AlBi2FeO6 in #146 was studied in PET-OMat-S (machine-learned potential) (remark: not the ground state), where its C44 equals 48.06 GPa. Within SevenNet-l3i5 (machine-learned potential), MoN2Ta in #164 is found to have a C44 of 56.96 GPa. Within PET-OMat-S (machine-learned potential), ordered Cd0.5Zn0.5S in #156 is found to have a C44 of 20.94 GPa. AsBiIn4P2 in #160 was studied in GFN1-xTB (tight binding), where its C44 equals 14.50 GPa, its ν_H equals 0.364, its polycrystalline longitudinal elastic wave velocity v_l equals 3.666 km s⁻¹, its isotropic aggregate V_S equals 1.696 km s⁻¹ and its Debye characteristic temperature from elastic data equals 182.7 K.